formula & symmetry & system & functional & result \\
\hline
CdMn$_{2}$O$_{3}$ & Imm2 & start: HSE06 & spin-polarised G₀W₀@HSE06 (with PBE+U's spin-orbit coupling added) & G0W0(HSE06) quasiparticle gap including SOC 1.56 eV; conduction band edge spin splitting (HSE06+G0W0 with SOC) 0.00 eV; HSE06+G0W0+SOC energy of the lowest empty d level relative to the conduction band minimum 4.51 eV \\
O3-NaCrO$_{2}$ & R-3m & start: HSE06 & spin-polarised G₀W₀@HSE06 (with PBE+U's spin-orbit coupling added) & G0W0(HSE06) quasiparticle gap including SOC 5.68 eV; conduction band edge spin splitting (HSE06+G0W0 with SOC) 0.00 eV; HSE06+G0W0+SOC energy of the lowest empty d level relative to the conduction band minimum 0.00 eV \\
CoFe$_{3}$Al$_{2}$O$_{8}$ & Imm2 & start: HSE06 & spin-polarised G₀W₀@HSE06 (with PBE+U's spin-orbit coupling added) & G0W0(HSE06) quasiparticle gap including SOC 1.96 eV; conduction band edge spin splitting (HSE06+G0W0 with SOC) 1.73 eV; HSE06+G0W0+SOC energy of the lowest empty d level relative to the conduction band minimum 0.00 eV \\
MnF2 & Fm-3m & start: HSE06 & spin-polarised G₀W₀@HSE06 (with PBE+U's spin-orbit coupling added) & G0W0(HSE06) quasiparticle gap including SOC 7.51 eV; conduction band edge spin splitting (HSE06+G0W0 with SOC) 0.00 eV; HSE06+G0W0+SOC energy of the lowest empty d level relative to the conduction band minimum 2.72 eV \\
CoF2 & P42/mnm & start: HSE06 & spin-polarised G₀W₀@HSE06 (with PBEsol+U's spin-orbit coupling added) & G0W0(HSE06) quasiparticle gap including SOC 6.98 eV; conduction band edge spin splitting (HSE06+G0W0 with SOC) 0.00 eV; HSE06+G0W0+SOC energy of the lowest empty d level relative to the conduction band minimum 0.82 eV \\
delafossite AgCrO2 & R-3m & start: HSE06 & spin-polarised G₀W₀@HSE06 (with PBE+U's spin-orbit coupling added) & G0W0(HSE06) quasiparticle gap including SOC 3.43 eV; conduction band edge spin splitting (HSE06+G0W0 with SOC) 0.00 eV; HSE06+G0W0+SOC energy of the lowest empty d level relative to the conduction band minimum 0.24 eV \\
AgF$_3$Mn & I4/mcm & start: HSE06 & spin-polarised G₀W₀@HSE06 (with PBE+U's spin-orbit coupling added) & G0W0(HSE06) quasiparticle gap including SOC 4.38 eV; conduction band edge spin splitting (HSE06+G0W0 with SOC) 0.00 eV \\
spinel MnFe$_{2}$O$_{4}$ & - & start: HSE06 & spin-polarised G₀W₀@HSE06 (with PBE+U's spin-orbit coupling added) & G0W0(HSE06) quasiparticle gap including SOC 2.28 eV; conduction band edge spin splitting (HSE06+G0W0 with SOC) 2.12 eV; HSE06+G0W0+SOC energy of the lowest empty d level relative to the conduction band minimum 0.00 eV \\
NiMnO$_{2}$ & R-3m & start: HSE06 & spin-polarised G₀W₀@HSE06 (with PBEsol+U's spin-orbit coupling added) & G0W0(HSE06) quasiparticle gap including SOC 3.79 eV; conduction band edge spin splitting (HSE06+G0W0 with SOC) 0.00 eV; HSE06+G0W0+SOC energy of the lowest empty d level relative to the conduction band minimum 0.64 eV \\
MnAl$_{2}$O$_{4}$ spinel & - & start: HSE06 & spin-polarised G₀W₀@HSE06 (with PBEsol+U's spin-orbit coupling added) & G0W0(HSE06) quasiparticle gap including SOC 6.02 eV; conduction band edge spin splitting (HSE06+G0W0 with SOC) 0.00 eV; HSE06+G0W0+SOC energy of the lowest empty d level relative to the conduction band minimum 1.71 eV \\
Mg$_{2}$VO$_{3}$ & C2/m & start: HSE06 & spin-polarised G₀W₀@HSE06 (with PBE+U's spin-orbit coupling added) & G0W0(HSE06) quasiparticle gap including SOC 4.16 eV; conduction band edge spin splitting (HSE06+G0W0 with SOC) 0.00 eV; HSE06+G0W0+SOC energy of the lowest empty d level relative to the conduction band minimum 1.34 eV \\
CrO2H & R-3m & start: HSE06 & spin-polarised G₀W₀@HSE06 (with PBE+U's spin-orbit coupling added) & G0W0(HSE06) quasiparticle gap including SOC 5.58 eV; conduction band edge spin splitting (HSE06+G0W0 with SOC) 0.00 eV; HSE06+G0W0+SOC energy of the lowest empty d level relative to the conduction band minimum 0.00 eV \\
Cd$_{2}$Ni$_{3}$O$_{5}$ & R-3m & start: HSE06 & spin-polarised G₀W₀@HSE06 (with PBEsol+U's spin-orbit coupling added) & G0W0(HSE06) quasiparticle gap including SOC 2.25 eV; conduction band edge spin splitting (HSE06+G0W0 with SOC) 0.10 eV; HSE06+G0W0+SOC energy of the lowest empty d level relative to the conduction band minimum 2.96 eV \\
Co3F8 & C2/m & start: HSE06 & spin-polarised G₀W₀@HSE06 (with PBE+U's spin-orbit coupling added) & G0W0(HSE06) quasiparticle gap including SOC 3.79 eV; conduction band edge spin splitting (HSE06+G0W0 with SOC) 3.46 eV; HSE06+G0W0+SOC energy of the lowest empty d level relative to the conduction band minimum 0.00 eV \\
Fe$_{2}$CrO$_{4}$ & Imma & start: HSE06 & spin-polarised G₀W₀@HSE06 (with PBEsol+U's spin-orbit coupling added) & G0W0(HSE06) quasiparticle gap including SOC 1.90 eV; conduction band edge spin splitting (HSE06+G0W0 with SOC) 1.77 eV; HSE06+G0W0+SOC energy of the lowest empty d level relative to the conduction band minimum 0.00 eV \\
RbCrO$_{2}$ & R-3m & start: HSE06 & spin-polarised G₀W₀@HSE06 (with PBE+U's spin-orbit coupling added) & G0W0(HSE06) quasiparticle gap including SOC 4.36 eV; conduction band edge spin splitting (HSE06+G0W0 with SOC) 0.69 eV; HSE06+G0W0+SOC energy of the lowest empty d level relative to the conduction band minimum 0.00 eV \\